Calculated properties

Formula & Case & Functional & Remark & Reaction energy to the adsorbed products, relative to the separated reactants [eV] & Overall energy change of reaction from isolated reactants to isolated products [eV] & Energy cost of desorbing the volatile by-product [eV] \\
\hline
amorphous SiO$_2$ film surface with an areal OH density of 4.1/nm² & reaction O-H* + Si(OH)(OtBu)3 → O-Si(OH)(OtBu)2* + tBuOH (Si(OH)(OtBu)3 = tris(tert-butoxy)(hydroxy)silane), supercell area of 1.45 nm² & HSE06-D3(BJ)//r2SCAN+rVV10 & not checked against measurements; one patch of a glass that a learned potential made; the slab has a lower form & -1.67 & -1.21 & 0.46 \\